DFT results

* BaCrF₆ (space group Fm3̄m, cubic), on the lattice of SrCrF6: DFT (r2SCAN) total magnetic moment per atom 0.25 μB/atom
* SmTi₂GaN (space group P4/mmm, tetragonal), at 3 GPa: DFT (PBEsol) theoretical band-gap energy 0.00 eV
* SrAg₂SnS₄ (space group I222, orthorhombic), -2.4% uniaxial strain along [010]: DFT (r2SCAN) strain energy 1.274 meV per atom, tension-positive uniaxial stress -0.685 GPa
* MgBe₄SSe₄ (space group R3m, rhombohedral), +3% biaxial strain in the (10-10) plane, other dimensions held: EV93 direction-averaged hole mass mh (harmonic mean) 0.670 m_e